Simulation summary

compound	space group	theory	E_f [eV/atom]
FeCoKF₇	Imma	r²SCAN+U	-2.51
NaMnSe2	C2/m	DFT-r2SCAN	-1.01